Calculated properties

formula & functional & remark & shortest bond from adsorbate Ta to surface N [Å] & shortest bond from adsorbate Ta to surface Ta [Å] & shortest bond from adsorbate Br to surface Ta [Å] & shortest bond from adsorbate N to surface Ta [Å] & longest Ta-Br bond length within the adsorbate [Å] & Ta-N bond length within the adsorbate [Å] \\
\hline
Ta(NH2)Br3 adsorbed on N-terminated ε-TaN(10-11) & rev-vdW-DF2 & some starts fell apart, so it may be short-lived & 2.04 & 2.59 & 2.68 & 2.40 & 3.07 & 2.14 \\